Computed values

[rev-vdW-DF2 with spin-orbit coupling] a bilayer of MoSSe (Se-Mo-S from the bottom) on MoSSe (S-Mo-Se from the bottom) midway between AbA BcB and AbA CaC stacking, sites lettered from the bottom, anions in capitals, doped by two symmetric gates, carriers at 300 K, atoms held fixed (remark: not checked against measurements): electronic free energy F_el referenced to AbA BcB stacking at a sheet hole density of 3×10¹³ cm⁻² = 15.67 meV per unit cell, electronic free energy F_el referenced to AbA BcB stacking at a sheet hole density of 1×10¹³ cm⁻² = 15.43 meV per unit cell, electronic free energy F_el referenced to AbA BcB stacking at a sheet hole density of 0.3×10¹³ cm⁻² = 15.28 meV per unit cell, electronic free energy relative to AbA BcB stacking with no carriers = 15.20 meV per unit cell, electronic free energy relative to AbA BcB stacking at an electron density of 0.3×10¹³ cm⁻² = 15.21 meV per unit cell, electronic free energy relative to AbA BcB stacking at an electron density of 1×10¹³ cm⁻² = 15.20 meV per unit cell